First-principles data

Task: estimate the HSE06 result for a Sc vacancy in cubic Sc₂O₃ (6-fold O-coordinated Sc site, mean distance 2.12 Å, total magnetic moment 0 μB for q = -1 and 1 μB for q = -2, metastable configuration for q = -2) (remark: one charge is never the lowest (negative U); a lower electronic state was found; one vibration describes it poorly; such values missed their lab check).
Answer: Huang–Rhys factor in charge state -1, starting from the geometry of charge state -2 24, effective harmonic phonon energy of the q = -1 potential energy curve in the -1/-2 configuration coordinate diagram 112 meV, Huang–Rhys factor in charge state -2, starting from the geometry of charge state -1 86 and effective harmonic phonon energy of the q = -2 potential energy curve in the -1/-2 configuration coordinate diagram 44 meV